First-principles data

Y$_2$Hf$_3$ (Pbcm) was studied in r2SCAN, where its formation energy per atom equals 0.04 eV atom⁻¹. Within r2SCAN+rVV10, MgInSi$_2$Te$_6$ (R3) is found to have a crystallographic density D$_x$ of 5.23 g/cm3, an energy above the convex hull of competing phases of 49 meV atom⁻¹, a crystal binding energy relative to isolated atoms of 3.25 eV atom⁻¹ and a DOS at the Fermi level of 0.85 per eV per atom.